First-principles data

| formula | space group | theory | result |
|---|---|---|---|
| Fe2Pt2Cu | #12 | r2SCAN meta-GGA | volume magnetization μ0M 1.20 T; spin polarization ratio at the Fermi level -39 % |
| K5ReO6 | #12 | r2SCAN meta-GGA | K/G 1.77; speed of longitudinal sound waves 4.40 km/s; vt 2.50 km/s; Debye sound velocity vD 2.78 km/s; Debye temp. 325 K; minimum lattice contribution to the thermal conductivity 0.81 W m-1 K-1 |
| MgHf4Ru5 | #123 | r2SCAN meta-GGA | Hf–Ru nearest-neighbor distance 2.71 Å; Mg–Ru nearest-neighbor distance 2.78 Å |
| Ba2Pd6AuP | #12 | r2SCAN meta-GGA | reflectance at 450 nm 48 %; reflectance at 550 nm 49 %; reflectance at 633 nm 51 %; reflectance at 650 nm 51 % |
| MgNi4P2 | #166 | r2SCAN meta-GGA | number of electrons in occupied 3d states per Ni atom 8.9; EF-referenced center of mass of the occupied Ni 3d partial DOS -2.43 eV; number of electrons in occupied 3p states per P atom 4.0; EF-referenced center of mass of the occupied P 3p partial DOS -5.55 eV |
| Ba2RhTaO6 | #194 | r2SCAN meta-GGA | enthalpy of formation -2.8 eV per atom |
| Ca2Rh3As4 | #69 | r2SCAN meta-GGA | net spin moment 0.1 μB/atom |
| Pr2Ni5B4 | #12 | r2SCAN meta-GGA | modulus of rigidity 73.6 GPa; Young's modulus 190 GPa; ν 0.29; crystal density 7.49 g/cm3; incompressibility K 154 GPa; universal anisotropic index 0.63 |
| FeInO3 | #148 | HSE06 hybrid DFT | maximum absolute local magnetic moment on Fe (atomic-sphere integration) 4.03 μ_B; maximum absolute local magnetic moment on O (atomic-sphere integration) 0.18 μ_B |
| Sr2MnO3F | P4/nmm | r2SCAN+U shifted to the HSE06 gap | n⊥c (λ = 589 nm) 1.97; real part of the refractive index for E ∥ c at 589 nm 1.83 |
| Ba2LaPaAs4 | #10 | r2SCAN+rVV10 | calculated minimum direct band gap with spin-orbit coupling 0.39 eV |
| C6H16N4O6 | #14 | r2SCAN+rVV10 shifted to the HSE06 gap | lowest photon energy with direct absorption coefficient α_dir ≥ 1 μm⁻¹ 5.68 eV; calculated onset–gap separation (E_onset − E_gap) 0.04 eV; lowest photon energy with direct absorption coefficient α_dir ≥ 10 μm⁻¹ 6.92 eV; direct absorption coefficient at 589 nm 0.00 per μm; ideal solar conversion efficiency of a 0.5 micron thick PV cell without phonon-assisted absorption 0.0 % |
| Ba2GaAsN | P21/m | r2SCAN+rVV10 | L* value 60; a* (CIELAB colour) 0.00; CIE b* -2; C*ab 2 |
| KMgSbTe3 | #11 | r2SCAN+rVV10 | DOS-weighted average of E − E_VBM over occupied Te 5s states -10.48 eV; number of electrons in occupied 5p states per Te atom 4.8; DOS-weighted average of E − E_VBM over occupied Te 5p states -1.89 eV |
| Hf2FeCo2 | #71 | r2SCAN meta-GGA | number of electrons in occupied 5d states per Hf atom 3.1; EF-referenced center of mass of the occupied Hf 5d partial DOS -2.47 eV; number of electrons in occupied 3d states per Fe atom 6.7; EF-referenced center of mass of the occupied Fe 3d partial DOS -2.95 eV; number of electrons in occupied 3d states per Co atom 7.9; EF-referenced center of mass of the occupied Co 3d partial DOS -2.28 eV |
| BaSbTeO6 | #149 | r2SCAN meta-GGA | volume magnetization μ0M 0.052 T; spin polarization ratio at the Fermi level 56 % |
| Ce2TaS6 | #14 | HSE06 hybrid DFT | calculated energy band gap 0.0 eV |
| Ca2RhIn3 | #194 | r2SCAN meta-GGA | enthalpy of formation -0.6 eV per atom |
| C13H14Cl2CoN2 | #11 | HSE06 hybrid DFT | calculated energy band gap 4.0 eV |
| VRu2Ir6 | #12 | r2SCAN meta-GGA | N(EF) including spin-orbit coupling 0.95 per eV per atom; E_coh (SOC) 6.32 eV per atom |
| AgBi5Se8 | #216 | r2SCAN+rVV10 | ⟨V_Bader⟩(Ag) 25.9 Å³; ⟨V_Bader⟩(Bi) 25.3 Å³; ⟨V_Bader⟩(Se) 35.3 Å³ |
| KNaMn2Cl6 | #15 | r2SCAN+U+rVV10 | energy offset ΔE to the next same-spin valence band 0.01 eV |
| CrTa6C3S6 | #12 | r2SCAN meta-GGA | average Bader charge of Cr 1.32 e; average Bader charge of Ta 1.86 e; average Bader charge of C -2.04 e; average Bader charge of S -1.06 e |
| SrAgZnSi2 | I-4m2 | r2SCAN meta-GGA | absorption cross section per unit volume of a small sphere in water from 400 to 700 nm 12 μm²/μm³; absorption cross section per unit volume of a small sphere in water from 700 to 1350 nm 9.1 μm²/μm³ |